Calculations on the (11-20) surface of ZnWN2 (space group P63/mmc) (7.2 Å film) with r2SCAN yield an electron affinity (EA) of 3.64 eV.
With MS0, we obtain for neutral interstitial nitrogen (N$_{i}$) in HfCo$_2$NiSi$_5$ (space group P3m1, No. 156) (36-atom cell) a density of electronic states g(E) within roughly 0.4 eV on either side of the Fermi level of 0.366 states/eV per atom.
Calculations on Ta substituting for Hf in HfTi3Al2 (space group P-3m1) (1 in 6) with HSE06 yield a density of electronic states g(E) within roughly 0.4 eV on either side of the Fermi level of 0.689 states/eV per atom.
Calculations on I substituting for Se (site 2 of 2) in Y8GaSe4S3 (space group R-3m) (25% I) with HISS yield a density of electronic states g(E) within roughly 0.4 eV on either side of the Fermi level of 0.265 states/eV per atom.
With optB88-vdW, we obtain for Cu substituting for Ti in TiPd2 (space group I4/mmm) (1 in 9) a density of electronic states g(E) within roughly 0.4 eV on either side of the Fermi level of 0.627 states/eV per atom.
With r2SCAN, we obtain for platinum at the titanium position (Pt$_{Ti}$) in perovskite YTiO$_3$ (1 in 8) a largest atomic spin magnetic moment of 0.671 μB.
With BEEF-vdW, we obtain for Ti$_5$Ru$_4$Rh (space group P4/mmm, No. 123) (remark: doubtful: it includes the strain energy of another functional's geometry) a formation energy from the elements of -0.75 eV atom⁻¹.
Calculations on MgPb$_7$Se$_8$ (space group C2/m, No. 12) with MS-PBEl (remark: doubtful: it includes the strain energy of another functional's geometry) yield a formation energy from the elements of -0.57 eV atom⁻¹.
With HSE06, we obtain for Fe substituting for Mn in LiCu3MnSe4 (space group P-43m) (1 in 4) a net spin magnetic moment per cell of 13 μB and a largest atomic spin magnetic moment of 4.067 μB.
Calculations on a neutral Ir vacancy in ZrTa2Ir2Ga2 (space group R-3m) (28-atom cell) with r2SCAN yield a density of electronic states g(E) within roughly 0.4 eV on either side of the Fermi level of 0.499 states/eV per atom.
With DD-r2SCANH, we obtain for tin at the germanium position (Sn$_{Ge}$) in GeSi$_4$C$_5$ (space group C2, No. 5) (1 in 4) a theoretical maximum bandgap in the neighbourhood of the Fermi energy of 1.468 eV and a theoretical energy gap between occupied and unoccupied states of 1.468 eV.
With r2SCAN, we obtain for Ni substituting for Ru in Ta2RuCo5 (space group Cmmm) (1 in 4) a unit cell dimension a of 7.285 Å, a lattice parameter b of 7.284 Å, a cell length c of 3.642 Å, a doped-site bond distance d$_{avg}$, averaged over the 12 nearest neighbours of 2.563 Å and a relative change in volume per atom of -0.946 %.